Simulation summary

1. YRh4ZnAl2 [P4/mmm]: r2SCAN interband imaginary permittivity ε″ at 3 eV 14, interband imaginary permittivity ε″ at 5 eV 8.8
2. rhombohedral Sr2Ca(PO4)2 [R-3m]: r²SCAN+SOC r2SCAN-calculated gap including spin-orbit effects 6.35 eV
3. K4MgW3O12 [P-1]: r2SCAN K 3p electron count per atom (filled states) 6.0, potassium 3p band centre (filled states only, valence band top at zero) -10.74 eV, W 5d electron count per atom (filled states) 3.2, tungsten 5d band centre (filled states only, valence band top at zero) -3.10 eV, O 2p electron count per atom (filled states) 4.9, oxygen 2p band centre (filled states only, valence band top at zero) -1.56 eV
4. CaNiSi2 [R-3m]: r2SCAN volume per atom 17.4 Å³/atom